1. MoNi [No. 129]: HSE06 hybrid DFT softest optical mode frequency at q = 0 (negative if unstable) -183.0 cm-1
2. La2Rh [R-3m]: vdW-DF-C09 softest optical mode frequency at q = 0 (negative if unstable) 87.40 cm-1
3. Na2MgZrSe4 [P2/m], +0.5% biaxial strain in the (010) plane: GGA-PBEsol softest optical mode frequency at q = 0 (negative if unstable) 47.95 cm-1
4. Mn₂P [No. 129]: PET-OMat-S (machine-learned potential) (remark: not the ground state) softest optical mode frequency at q = 0 (negative if unstable) 92.99 cm-1
5. AgAlO₂ [No. 194], -1.5% biaxial strain in the (11-20) plane: GGA-PBEsol softest optical mode frequency at q = 0 (negative if unstable) 40.31 cm-1, average high-frequency dielectric constant 6.013, orientationally averaged refractive index in the long-wavelength limit 2.452
6. Sr₃Ti₂ZrO₉ [No. 164], +2.4% biaxial strain in the (0001) plane: r2SCAN meta-GGA softest optical mode frequency at q = 0 (negative if unstable) -105.9 cm-1, average high-frequency dielectric constant 5.108, orientationally averaged refractive index in the long-wavelength limit 2.260, refractive index difference n_e − n_o -0.036
7. BeHgZn₂Te₄ [No. 115]: HSE06 hybrid DFT softest optical mode frequency at q = 0 (negative if unstable) 27.40 cm-1
8. K₅H₄Br [No. 71]: r2SCAN meta-GGA softest optical mode frequency at q = 0 (negative if unstable) 12.06 cm-1, average high-frequency dielectric constant 2.538, orientationally averaged refractive index in the long-wavelength limit 1.593
9. TiZrMoIr [F-43m]: PET-OMat-S (machine-learned potential) softest optical mode frequency at q = 0 (negative if unstable) 157.4 cm-1
10. Cs₂Na₂SeIBr [No. 107]: MACE-MPA-0 (machine-learned potential) softest optical mode frequency at q = 0 (negative if unstable) 15.03 cm-1
11. In₃AlP₃As [No. 38], +1.2% biaxial strain in the (010) plane: r2SCAN+D3(BJ)-ATM softest optical mode frequency at q = 0 (negative if unstable) 54.69 cm-1
12. Rb5AuO2Te [P4/mmm]: HSE06 hybrid DFT softest optical mode frequency at q = 0 (negative if unstable) 44.11 cm-1
13. Cu₃AgCl₄ [No. 121]: r2SCAN meta-GGA softest optical mode frequency at q = 0 (negative if unstable) 14.71 cm-1
14. AuZnGe [No. 216]: AM05 softest optical mode frequency at q = 0 (negative if unstable) 137.9 cm-1
15. Si [No. 12]: r2SCAN meta-GGA softest optical mode frequency at q = 0 (negative if unstable) 99.44 cm-1, κ_l,avg (300 K) 64.27 W/m·K, κ_l,avg (300 K, no isotope scattering) 66.93 W/m·K [experiment: Si (diamond cubic, Fd-3m): thermal conductivity 150 W/(m K) (300 K)]
16. WNi₂ [No. 71], on the lattice of WPt2: HSE06 hybrid DFT softest optical mode frequency at q = 0 (negative if unstable) 79.85 cm-1
17. Cd₄SSe₂Te [No. 38]: r2SCAN meta-GGA softest optical mode frequency at q = 0 (negative if unstable) 28.46 cm-1, κ_l,avg (300 K) 4.451 W/m·K, κ_l,avg (300 K, no isotope scattering) 4.511 W/m·K
18. ScGaAl₂N₄ [No. 156]: PET-OMat-S (machine-learned potential) softest optical mode frequency at q = 0 (negative if unstable) 115.2 cm-1, κ_l,avg (300 K) 62.97 W/m·K, κ_L perpendicular to c at room temperature 79.82 W/m·K, c-axis κ_lat at room temperature 29.26 W/m·K, κ_l,avg (300 K, no isotope scattering) 64.27 W/m·K
19. Mg2PbSiSb4 [I-4], +1.6% biaxial strain in the (001) plane: GGA-PBEsol softest optical mode frequency at q = 0 (negative if unstable) 34.59 cm-1
20. ilmenite-type LiNbO₃, +2% biaxial strain in the (11-20) plane, other dimensions held: HSE06 hybrid DFT softest optical mode frequency at q = 0 (negative if unstable) 85.96 cm-1
21. Mg₆SiAl [No. 123]: PET-MAD-S 1.6 (machine-learned potential) softest optical mode frequency at q = 0 (negative if unstable) 134.6 cm-1
22. Au₂InScSe₃S [No. 1]: r2SCAN meta-GGA softest optical mode frequency at q = 0 (negative if unstable) 43.05 cm-1, average high-frequency dielectric constant 8.857, orientationally averaged refractive index in the long-wavelength limit 2.976
23. ScCu₄Cd [No. 216], +2.4% biaxial strain in the (110) plane: GGA-PBEsol softest optical mode frequency at q = 0 (negative if unstable) 103.4 cm-1
24. Sr₂Ru₄Ge₂AsP [No. 38], -2% biaxial strain in the (100) plane: GGA-PBEsol softest optical mode frequency at q = 0 (negative if unstable) 115.0 cm-1
25. Nb₅Ni [No. 65], -2% biaxial strain in the (001) plane: r2SCAN meta-GGA softest optical mode frequency at q = 0 (negative if unstable) 92.24 cm-1
26. HRhS2 [Pmn21], -2% biaxial strain in the (010) plane: PET-OMAD-S+D3(BJ) (machine-learned potential) softest optical mode frequency at q = 0 (negative if unstable) 80.58 cm-1
27. KLuO₂ [No. 160]: r2SCAN meta-GGA softest optical mode frequency at q = 0 (negative if unstable) 93.74 cm-1, κ_l,avg (300 K) 12.16 W/m·K, κ_L perpendicular to c at room temperature 15.82 W/m·K, c-axis κ_lat at room temperature 4.830 W/m·K, κ_l,avg (300 K, no isotope scattering) 12.24 W/m·K
28. K₂AgIrCl₆ [No. 164], -0.5% uniaxial strain along [1-100]: Hartree-Fock softest optical mode frequency at q = 0 (negative if unstable) -47.65 cm-1
29. PbTi₄O₉ [No. 5]: MACE-MPA-0 (machine-learned potential) softest optical mode frequency at q = 0 (negative if unstable) 15.83 cm-1
30. VRuNi₂ [No. 123]: HISS softest optical mode frequency at q = 0 (negative if unstable) 164.2 cm-1
31. Be₂CuAlTe₄ [No. 121]: PET-OMat-S (machine-learned potential) softest optical mode frequency at q = 0 (negative if unstable) 72.20 cm-1
32. Y₄InAl [No. 187]: HSE06 hybrid DFT softest optical mode frequency at q = 0 (negative if unstable) 71.38 cm-1